1. K3BP2(110) [C2/c, #15], 12.3-Å-thick slab: PBEsol specific surface energy 0.25 J/m²
2. RuH [Fm-3m], (001) surface, 11.9 Å film: HSE06 (remark: doubtful: it includes the strain energy of another functional's geometry) specific surface energy 2.04 J/m²
3. IrAl6Si2 (iridium aluminum silicide) [P-62m, #189], (10-10) slab, 5.8-Å-thick slab: r2SCAN specific surface energy 0.93 J/m²
4. LaAuSi (lanthanum gold silicide) [P-6m2, #187], (11-20) slab, 6.5-Å-thick slab: PBEsol specific surface energy 1.36 J/m²
5. Sc-Zr compound ScZr8 [I4/mmm, #139], (001) slab, 4.4-Å-thick slab: HSE06 (remark: doubtful: it includes the strain energy of another functional's geometry) specific surface energy 1.26 J/m²
6. Y3Ir2NiAl3 [P-62m], (10-10) surface, 6.0 Å film: MACE-MPA-0 (machine-learned potential) specific surface energy 1.38 J/m²
7. Ba-Mg compound Ba3Mg2 [P4/mmm, #123], (110) slab, 9.1-Å-thick slab: r2SCAN specific surface energy 0.41 J/m²
8. Ru-Cu-Al compound RuCu2Al6 [P-3m1, #164], (10-11) slab, 9.9-Å-thick slab: r2SCAN specific surface energy 1.63 J/m²